Simulation summary

Task: estimate the r2SCAN+rVV10 result for the reaction C8H17S* → C8H16 + SH* at a full inhibitor layer of 1-octanethiol (bound by OctSH → C8H17S* + ½ H2; 6.1 per nm²) on W(110) (clean surface) (1.48 nm² surface unit cell) (remark: this method missed its lab check on layers' densities and losses; a higher saddle may lie on the way; the saddle may be that of another motion).
Answer: activation barrier 2.07 eV

Q: What does ωB97M-V//r2SCAN+rVV10 give for the reaction Ru(C5H5)Et(CO)2* + H2 → RuHEt(CO)2* + CpH on amorphous Si3N4 with 4.3 NH2 and 4.3 NH per nm², carrying the product of RuCpEt(CO)2 → RuC9H10O2* (with new covalent bonds) (1.16 nm² surface unit cell) (remark: not checked against measurements; its edge-sharing tetrahedra may be unusually reactive; one patch of a glass that a learned potential made; the reference surface relaxed to a lower form; the slab has a lower form)?
A: The surface reaction barrier starting from the adsorbed state is 2.20 eV, the apparent barrier (transition state vs. separated reactants) is 2.08 eV, the E(adsorbed products) − E(separated reactants) is 1.25 eV, the reaction energy from the separated reactants to the separated products is 2.05 eV and the product desorption energy is 0.79 eV.

Q: What does rev-vdW-DF2//r2SCAN+rVV10 give for the reaction N-H* + Ru(dmbd)(CO)3 → N-Ru(CO)3(dmbd·H)* (Ru(dmbd)(CO)3 = tricarbonyl(2,3-dimethylbutadiene)ruthenium) on amorphous Si₂N₂O functionalized with NH₂ at 1.7/nm², OH at 3.4/nm² and NH at 3.4/nm² (1.18 nm² surface unit cell) (remark: r2SCAN+rVV10 missed its lab check on barriers; a lower path may exist; its edge-sharing tetrahedra may be unusually reactive; one patch of a glass that a learned potential made; the slab has a lower form)?
A: The surface reaction barrier starting from the adsorbed state is 1.90 eV and the apparent barrier (transition state vs. separated reactants) is 1.21 eV.

Task: estimate the rev-vdW-DF2//r2SCAN+rVV10 result for the reaction Ru(tmm)(CO)3 → Ru(tmm)(CO)2* + CO (Ru(tmm)(CO)3 = tricarbonyl(trimethylenemethane)ruthenium) on Si0.5Ge0.5(100), with OH on each dimer's Si and H on its Ge, on alternate sides of the row (1.22 nm² cell) (remark: r2SCAN+rVV10 missed its lab check on barriers; one random arrangement of the alloy).
Answer: surface reaction barrier starting from the adsorbed state 1.65 eV and apparent barrier (transition state vs. separated reactants) 1.09 eV

Q: What does r2SCAN+rVV10 give for the reaction N-H* + Hf(OtBu)4 → N-Hf(OtBu)3* + tBuOH (Hf(OtBu)4 = tetrakis(tert-butoxo)hafnium) on TiN(111), with a full layer of NH in the places of the next N (1.47 nm² cell) (remark: this method missed its lab check on barriers; the saddle covers only part of the step)?
A: The surface reaction barrier starting from the adsorbed state is 0.81 eV and the apparent barrier (transition state vs. separated reactants) is -0.25 eV.

Q: What does RPBE//r2SCAN+rVV10 give for the reaction C2H5O* → C2H4O + H* at a full inhibitor layer of ethanol (bound by EtOH → C2H5O* + ½ H2; 5.4 per nm²) on bare Co(0001) (1.47 nm² cell) (remark: r2SCAN+rVV10 missed its lab check on layers' densities and losses)?
A: The activation barrier is 1.14 eV, the reaction energy with products adsorbed is 0.88 eV, the E_rxn, separated final state is -0.15 eV and the product desorption energy is -1.03 eV.

Q: What does rev-vdW-DF2//r2SCAN+rVV10 give for the reaction O-H* + RuCp2 → O-Ru(C5H5)* + CpH (RuCp2 = bis(cyclopentadienyl)ruthenium) on silicon (100)-(2×1) surface in which every dimer carries one OH group and one hydrogen atom (OH always on the same side of the row) (1.18 nm² surface unit cell) (remark: r2SCAN+rVV10 missed its lab check on barriers)?
A: The surface reaction barrier starting from the adsorbed state is 2.11 eV and the apparent barrier (transition state vs. separated reactants) is 1.33 eV.

Task: estimate the rev-vdW-DF2//r2SCAN+rVV10 result for the reaction C5H7O2* + H2O → Hacac + OH* at a full inhibitor layer of acetylacetone (enol) (bound by Hacac + OH* → C5H7O2* + H2O; 3.3 per nm²) on amorphous HfO₂ with 6.7 OH/nm² (1.19 nm² surface unit cell) (remark: r2SCAN+rVV10 missed its lab check on layers' densities and losses; a lower path may exist; one patch of a glass that a learned potential made; the saddle may be that of another motion).
Answer: surface reaction barrier starting from the adsorbed state 1.96 eV and apparent barrier (transition state vs. separated reactants) 1.16 eV

Task: estimate the optB88-vdW//r2SCAN+rVV10 result for the reaction CH3O3S* → CH3* + O3S* at a full inhibitor layer of methanesulfonic acid (bound by MeSO3H → CH3SO3* + ½ H2; 5.9 per nm²) on Mo(110) (clean surface) (1.54 nm² surface unit cell) (remark: r2SCAN+rVV10 missed its lab check on layers' densities and losses; from a constrained structure, not a true saddle; its electronic state is in doubt; other bonds change too; the path was followed in a higher electronic state; the saddle may be that of another motion).
Answer: activation barrier 1.26 eV

Q: What does rev-vdW-DF2//r2SCAN+rVV10 give for the reaction Ru(cymene)(chd) → Ru(cymene)* + chd (Ru(cymene)(chd) = (1,3-cyclohexadiene)(p-cymene)ruthenium) on amorphous MoO3 with 4.1 OH per nm² (a model of molybdenum's native oxide) (1.46 nm² cell) (remark: r2SCAN+rVV10 missed its lab check on barriers; a lower path may exist; from a constrained structure, not a true saddle; its electronic state is in doubt; one patch of a glass that a learned potential made)?
A: The surface reaction barrier starting from the adsorbed state is 1.64 eV and the apparent barrier (transition state vs. separated reactants) is 0.05 eV.

Task: estimate the r2SCAN+rVV10 result for the reaction Hf(OtBu)4 → C16H35HfO4* + H* (by C-H scission; Hf(OtBu)4 = tetrakis(tert-butoxo)hafnium) on bare NiAl(110) surface (0.92 nm² surface unit cell) (remark: this method missed its lab check on barriers; crowded by its periodic images).
Answer: surface reaction barrier starting from the adsorbed state 0.90 eV and apparent barrier (transition state vs. separated reactants) -1.09 eV

Q: What does rev-vdW-DF2//r2SCAN+rVV10 give for the reaction O-H* + Ru(PhEt)(Et-chd) → O-Ru(PhEt)(Et-chd·H)* (Ru(PhEt)(Et-chd) = (1-ethyl-1,4-cyclohexadiene)(ethylbenzene)ruthenium) on wurtzite CoO(0001) with 5.7 bridging OH per nm² (a model of cobalt's native oxide) (1.40 nm² cell) (remark: r2SCAN+rVV10 missed its lab check on barriers; a lower path may exist; crowded by its periodic images; this method nearly closes the oxide's gap)?
A: The surface reaction barrier starting from the adsorbed state is 1.19 eV and the apparent barrier (transition state vs. separated reactants) is 0.37 eV.

Q: What does r2SCAN+rVV10 give for the reaction O-H* + MoO2Cl2 → O-MoOCl2(OH)* on hydroxylated hexagonal La2O3(0001), with 10.0 OH per nm² (1.20 nm² cell) (remark: this method missed its lab check on barriers; a higher saddle may lie on the way; includes a surface proton's move; other bonds change too; the saddle may be that of another motion; the slab has a lower form; the surface has many forms, and lower ones may exist)?
A: The surface reaction barrier starting from the adsorbed state is 0.89 eV.

Task: estimate the optB88-vdW//r2SCAN+rVV10 result for the reaction MoOCl4 → MoCl4* + O* on Ru(0001), with a full layer of H in fcc hollows (1.01 nm² cell) (remark: r2SCAN+rVV10 missed its lab check on barriers; crowded by its periodic images; the adsorbed molecule is an ion).
Answer: surface reaction barrier starting from the adsorbed state 1.75 eV

Q: What does ωB97M-V//r2SCAN+rVV10 give for the reaction Si-H* + Hf(MeCp)2Me(OMe) → Si-OMe* + HfH(MeCp)2Me (Hf(MeCp)2Me(OMe) = methoxo(methyl)bis(methylcyclopentadienyl)hafnium) on 4H-SiC(0001) surface with each outermost Si atom capped by a single H (0.98 nm² surface unit cell) (remark: r2SCAN+rVV10 missed its lab check on barriers; a lower path may exist; on the hexagonally stacked one of this polytype's two terraces)?
A: The surface reaction barrier starting from the adsorbed state is 2.45 eV and the apparent barrier (transition state vs. separated reactants) is 1.67 eV.

Q: What does optB88-vdW//r2SCAN+rVV10 give for the reaction MoCl5 → MoCl4* + Cl* at a full inhibitor layer of FC6H4NH2 (bound by FC6H4NH2 + OH* → C6H5NF* + H2O; 3.6 per nm²) on amorphous Al2O3 with 7.2 OH per nm² (1.11 nm² cell) (remark: not checked against measurements; an unconfirmed saddle; one patch of a glass that a learned potential made; the adsorbed precursor is ionized, so this holds only at about one per cell; the slab has a lower form)?
A: The surface reaction barrier starting from the adsorbed state is 1.32 eV.

Task: estimate the optB88-vdW//r2SCAN+rVV10 result for the reaction HfCl4 → HfCl3* + Cl* on Ge(100) (2×1) reconstructed surface with every dimer atom capped by one H (1.28 nm² surface unit cell) (remark: r2SCAN+rVV10 missed its lab check on barriers).
Answer: surface reaction barrier starting from the adsorbed state 1.50 eV and apparent barrier (transition state vs. separated reactants) 0.87 eV

Task: estimate the ωB97M-V//r2SCAN+rVV10 result for the reaction Ru(acac)2(CO)2 → Ru(acac)(CO)2* + acac* (Ru(acac)2(CO)2 = bis(acetylacetonato)dicarbonylruthenium) on m-ZrO₂(-111) hydroxylated with 4.5 bridging OH nm⁻² (1.33 nm² surface unit cell) (remark: r2SCAN+rVV10 missed its lab check on barriers; a higher saddle may lie on the way; crowded by its periodic images; includes a rearrangement of the surface; the adsorbed molecule has a nearly broken bond).
Answer: surface reaction barrier starting from the adsorbed state 1.36 eV

Q: What does ωB97M-V//r2SCAN+rVV10 give for the reaction C6H15Si* + H2 → C6H16Si + H* at a full inhibitor layer of butyl(dimethylamino)dimethylsilane (bound by SiMe2(nBu)(NMe2) + H* → SiC6H15* + C2H7N; 2.1 per nm²) on amorphous SiO₂ with 4.1 OH/nm² (1.45 nm² surface unit cell) (remark: r2SCAN+rVV10 missed its lab check on layers' densities and losses; one patch of a glass that a learned potential made; the slab has a lower form)?
A: The surface reaction barrier starting from the adsorbed state is 2.69 eV, the apparent barrier (transition state vs. separated reactants) is 2.62 eV, the E(adsorbed products) − E(separated reactants) is 1.24 eV, the reaction energy from the separated reactants to the separated products is 1.81 eV and the product desorption energy is 0.57 eV.

Task: estimate the rev-vdW-DF2//r2SCAN+rVV10 result for the reaction Ru(CO)3(tmm·H)* + H2 → RuH(CO)3(tmm·H)* + H* (with that H on an atom that held the fragment) on disordered RuO2 layer on Ru(0001), with 3.8 OH per nm² (a model of ruthenium's native oxide), carrying the product of O-H* + Ru(tmm)(CO)3 → O-Ru(CO)3(tmm·H)* (1.57 nm² surface unit cell) (remark: not checked against measurements; its electronic state is in doubt; one patch of a glass that a learned potential made; the reference surface relaxed to a lower form).
Answer: surface reaction barrier starting from the adsorbed state 1.47 eV, apparent barrier (transition state vs. separated reactants) 1.38 eV and E(adsorbed products) − E(separated reactants) 0.54 eV

Task: estimate the r2SCAN+rVV10 result for the reaction [C4H2S]H* + RuO4 → [C4H2S]ORuO2(OH)* at a full inhibitor layer of thiophene (bound by thiophene → C4H3S* + ½ H2; 4.7 per nm²) on Cu(111) (clean surface) (1.48 nm² surface unit cell) (remark: not checked against measurements; the adsorbed precursor is ionized, so this holds only at about one per cell).
Answer: surface reaction barrier starting from the adsorbed state 0.71 eV

Task: estimate the ωB97M-V//r2SCAN+rVV10 result for the reaction O-H* + Ru(tmm)(CO)3 → O-Ru(CO)3(tmm·H)* (Ru(tmm)(CO)3 = tricarbonyl(trimethylenemethane)ruthenium) on hydroxylated rutile SnO2(110), with 4.7 terminal OH and 4.7 bridging OH per nm² (1.29 nm² cell) (remark: r2SCAN+rVV10 missed its lab check on barriers; a lower path may exist; other bonds change too; sensitive to the slab's thickness).
Answer: surface reaction barrier starting from the adsorbed state 1.17 eV and apparent barrier (transition state vs. separated reactants) 0.60 eV

Q: What does optB88-vdW//r2SCAN+rVV10 give for the reaction C2H3O2* + H2 → AcOH + H* at a full inhibitor layer of acetic acid (bound by AcOH + OH* → C2H3O2* + H2O; 3.4 per nm²) on amorphous WO₃ with an OH density of 4.1 nm⁻², as a model of native W oxide (1.46 nm² surface unit cell) (remark: r2SCAN+rVV10 missed its lab check on layers' densities and losses; from a constrained structure, not a true saddle; one patch of a glass that a learned potential made; the reference surface relaxed to a lower form)?
A: The surface reaction barrier starting from the adsorbed state is 1.19 eV and the apparent barrier (transition state vs. separated reactants) is 1.03 eV.

Q: What does r2SCAN+rVV10 give for the reaction Ru(chd)(C6H5)* + H2 → RuH(C6H5)(chd·H)* on Cu2O(100) with 5.6 bridging OH per nm² (a model of copper's native oxide), carrying the product of Ru(C6H6)(chd) → C12H13Ru* + H* (by C-H scission, and then H2O leaves to the gas, taking the surface's OH with it) (1.43 nm² surface unit cell) (remark: not checked against measurements; a barrierless path may exist; a lower path may exist; the precursor's own reaction is doubtful)?
A: The surface reaction barrier starting from the adsorbed state is 1.59 eV and the apparent barrier (transition state vs. separated reactants) is 1.49 eV.

Task: estimate the rev-vdW-DF2//r2SCAN+rVV10 result for the reaction MoO2Br* + H2 → MoHOBr(OH)* on amorphous Ta₂O₅ with an OH density of 4.7 per nm², holding the product of O-H* + MoO₂Br₂ → O-MoO₂Br* + HBr (1.27 nm² surface unit cell) (remark: not checked against measurements; one patch of a glass that a learned potential made; the precursor's own reaction is doubtful; the reference surface relaxed to a lower form; the slab has a lower form).
Answer: surface reaction barrier starting from the adsorbed state 1.62 eV, apparent barrier (transition state vs. separated reactants) 1.52 eV and E(adsorbed products) − E(separated reactants) 0.60 eV

Task: estimate the optB88-vdW//r2SCAN+rVV10 result for the reaction Ru(tmm)(CO)3 → C7H5O3Ru* + H* (by C-H scission, on the surface's metal atoms; Ru(tmm)(CO)3 = tricarbonyl(trimethylenemethane)ruthenium) on clean tetragonal W₂N(001) with a β-Mo₂N-type structure (1.46 nm² surface unit cell) (remark: r2SCAN+rVV10 missed its lab check on barriers; its electronic state is in doubt; the adsorbed molecule has a nearly broken bond; the slab has a lower form).
Answer: surface reaction barrier starting from the adsorbed state 0.61 eV